Q: What does r2SCAN+rVV10 shifted to the HSE06 gap give for InHg<sub>2</sub>NaBr<sub>4</sub> (P1)?
A: The long-wavelength index of refraction is 2.05, the high-frequency relative permittivity is 4.19, the real refractive index (589 nm) is 2.15, the static electronic birefringence is 0.112, the optical anisotropy Δn (589 nm) is 0.163 and the Abbe value is 13.

Task: estimate the r2SCAN+rVV10 shifted to the HSE06 gap result for CsCe2AgS5 (I4/mcm).
Answer: long-wavelength index of refraction 3.24, high-frequency relative permittivity 10.5, real refractive index (589 nm) 2.83, static electronic birefringence 0.338, optical anisotropy Δn (589 nm) 0.211 and direct-transition absorption onset at α = 1 × 10⁴ cm⁻¹ 1.20 eV

Q: What does r2SCAN+U shifted to the HSE06 gap give for PaCr<sub>2</sub>CdO<sub>8</sub> (I-4m2)?
A: The long-wavelength index of refraction is 2.25, the high-frequency relative permittivity is 5.05, the real refractive index (589 nm) is 2.42, the static electronic birefringence is 0.209, the optical anisotropy Δn (589 nm) is 0.322 and the direct-transition absorption onset at α = 1 × 10⁴ cm⁻¹ is 2.54 eV.

Q: What does r2SCAN shifted to the HSE06 gap give for LiTiO(PO4) (Pnma)?
A: The long-wavelength index of refraction is 1.85, the high-frequency relative permittivity is 3.42, the real refractive index (589 nm) is 1.88, the static electronic birefringence is 0.172, the optical anisotropy Δn (589 nm) is 0.188 and the Abbe value is 34.

Task: estimate the r2SCAN shifted to the HSE06 gap+SOC result for TlLiNa<sub>2</sub>Br<sub>4</sub> (Cmcm).
Answer: long-wavelength index of refraction 1.85, high-frequency relative permittivity 3.44, real refractive index (589 nm) 1.91, static electronic birefringence 0.023, optical anisotropy Δn (589 nm) 0.023 and Abbe value 22

Q: What does r2SCAN+U+rVV10 shifted to the HSE06 gap give for TlMgMnBr5 (C2/c)?
A: The long-wavelength index of refraction is 1.92, the high-frequency relative permittivity is 3.67, the real refractive index (589 nm) is 1.97, the static electronic birefringence is 0.051, the optical anisotropy Δn (589 nm) is 0.058 and the Abbe value is 25.

Q: What does r2SCAN+rVV10 shifted to the HSE06 gap give for Na3LiU2Te6 (#12)?
A: The long-wavelength index of refraction is 2.87, the high-frequency relative permittivity is 8.25, the static electronic birefringence is 0.826, the optical anisotropy Δn (589 nm) is 2.571, the direct-transition absorption onset at α = 1 × 10⁴ cm⁻¹ is 1.57 eV and the calculated onset–gap separation (E<sub>onset</sub> − E<sub>gap</sub>) is 0.00 eV.

Task: estimate the r2SCAN+U shifted to the HSE06 gap result for CeTlNa<sub>2</sub>Br<sub>6</sub> (R3).
Answer: long-wavelength index of refraction 1.71, high-frequency relative permittivity 2.91, real refractive index (589 nm) 1.73, static electronic birefringence 0.010, optical anisotropy Δn (589 nm) 0.010 and Abbe value 41